Simulation summary

* rhombohedral Ba₂IrGa₂ in No. 166, 193Ir nuclear gamma resonance (NGR) spectrum: r2SCAN+rVV10 iridium isomer shift referenced to metallic iridium 0.34 mm/s
* trigonal Mg₆RhIr₂ in No. 164, 193Ir nuclear gamma resonance (NGR) spectrum: DFT (r2SCAN) iridium isomer shift referenced to metallic iridium 0.21 mm/s
* CaIrSiO6 in P-31c, 193Ir Mössbauer spectrum: DFT (r2SCAN) iridium isomer shift referenced to metallic iridium 0.77 mm/s
* AgPb2IrO6 in R3, 193Ir Mössbauer spectrum: DFT (r2SCAN) iridium isomer shift referenced to metallic iridium 0.22 mm/s
* hexagonal Sc₃Ir₂PdSn₃ in No. 189, 193Ir nuclear gamma resonance (NGR) spectrum: DFT (r2SCAN) iridium isomer shift referenced to metallic iridium 0.26 mm/s
* rhombohedral Ir₂ZnIn₄ in No. 166, 193Ir nuclear gamma resonance (NGR) spectrum: DFT (r2SCAN) iridium isomer shift referenced to metallic iridium 0.39 mm/s
* orthorhombic Mg₆IrBi₂ in No. 71, 193Ir nuclear gamma resonance (NGR) spectrum: r2SCAN+rVV10 iridium isomer shift referenced to metallic iridium 0.91 mm/s
* orthorhombic BaIrGe₂ in No. 63, 193Ir nuclear gamma resonance (NGR) spectrum: DFT (r2SCAN) iridium isomer shift referenced to metallic iridium 0.25 mm/s
* cubic SrMg₃Ir in No. 221, 193Ir nuclear gamma resonance (NGR) spectrum: DFT (r2SCAN) iridium isomer shift referenced to metallic iridium 0.94 mm/s, QS(Ir) 0.00 mm/s
* monoclinic Ni₂IrZn in No. 8, 193Ir nuclear gamma resonance (NGR) spectrum: DFT (r2SCAN) iridium isomer shift referenced to metallic iridium 0.62 mm/s
* cubic Ta₂VIr in No. 225, 193Ir nuclear gamma resonance (NGR) spectrum: DFT (r2SCAN) iridium isomer shift referenced to metallic iridium 1.68 mm/s, QS(Ir) 0.00 mm/s
* orthorhombic NiIr₂ in No. 63, 193Ir nuclear gamma resonance (NGR) spectrum: DFT (r2SCAN) iridium isomer shift referenced to metallic iridium 0.41 mm/s
* Zr3Nb2Ir3 in P63/mcm, 193Ir Mössbauer spectrum: DFT (r2SCAN) iridium isomer shift referenced to metallic iridium 2.00 mm/s
* tetragonal Ti₅Mn₄Ir in No. 123, 193Ir nuclear gamma resonance (NGR) spectrum: DFT (r2SCAN) iridium isomer shift referenced to metallic iridium 1.35 mm/s
* monoclinic Ba₇IrAu₃ in No. 8, 193Ir nuclear gamma resonance (NGR) spectrum: DFT (r2SCAN) iridium isomer shift referenced to metallic iridium 2.76 mm/s
* trigonal IrSe₂F in No. 156, 193Ir nuclear gamma resonance (NGR) spectrum: r2SCAN+rVV10 iridium isomer shift referenced to metallic iridium -0.30 mm/s
* Nb6IrPt in Pm-3, 193Ir Mössbauer spectrum: DFT (r2SCAN) iridium isomer shift referenced to metallic iridium 1.67 mm/s, QS(Ir) 0.00 mm/s
* monoclinic Ca₂CoIrO₆ in No. 14, 193Ir nuclear gamma resonance (NGR) spectrum: DFT (r2SCAN) iridium isomer shift referenced to metallic iridium 0.57 mm/s
* cubic TiCrMnIr in No. 216, 193Ir nuclear gamma resonance (NGR) spectrum: DFT (r2SCAN) iridium isomer shift referenced to metallic iridium 1.23 mm/s, QS(Ir) 0.00 mm/s
* orthorhombic Y₇Ir₂S₂ in No. 44, 193Ir nuclear gamma resonance (NGR) spectrum: DFT (r2SCAN) iridium isomer shift referenced to metallic iridium 2.45 mm/s
* orthorhombic Hf₂IrPt in No. 63, 193Ir nuclear gamma resonance (NGR) spectrum: DFT (r2SCAN) iridium isomer shift referenced to metallic iridium 2.39 mm/s
* RhIr2Ga8 in C2/m, 193Ir Mössbauer spectrum: DFT (r2SCAN) iridium isomer shift referenced to metallic iridium -0.19 mm/s
* tetragonal Ta₅Mo₄Ir in No. 123, 193Ir nuclear gamma resonance (NGR) spectrum: DFT (r2SCAN) iridium isomer shift referenced to metallic iridium 1.36 mm/s
* InIrBr6 in C2, 193Ir Mössbauer spectrum: r2SCAN+rVV10 iridium isomer shift referenced to metallic iridium -1.85 mm/s
* orthorhombic Hf₆Fe₅Ir in No. 65, 193Ir nuclear gamma resonance (NGR) spectrum: DFT (r2SCAN) iridium isomer shift referenced to metallic iridium 2.04 mm/s
* hexagonal Y₃IrAl₃Sn₂ in No. 189, 193Ir nuclear gamma resonance (NGR) spectrum: DFT (r2SCAN) iridium isomer shift referenced to metallic iridium 0.76 mm/s
* monoclinic NaMgIrH₄ in No. 11, 193Ir nuclear gamma resonance (NGR) spectrum: DFT (r2SCAN) iridium isomer shift referenced to metallic iridium -0.03 mm/s
* orthorhombic NiIrGe₂ in No. 31, 193Ir nuclear gamma resonance (NGR) spectrum: DFT (r2SCAN) iridium isomer shift referenced to metallic iridium -0.18 mm/s
* monoclinic Na₃Ag₂IrO₆ in No. 12, 193Ir nuclear gamma resonance (NGR) spectrum: DFT (r2SCAN) iridium isomer shift referenced to metallic iridium 0.74 mm/s
* HfIrZn11 in C2/m, 193Ir Mössbauer spectrum: DFT (r2SCAN) iridium isomer shift referenced to metallic iridium -0.49 mm/s
* SrHfTiIr2 in I-4m2, 193Ir Mössbauer spectrum: DFT (r2SCAN) iridium isomer shift referenced to metallic iridium 2.75 mm/s
* hexagonal Y₇Ir₃ in No. 186, 193Ir nuclear gamma resonance (NGR) spectrum: DFT (r2SCAN) iridium isomer shift referenced to metallic iridium 2.75 mm/s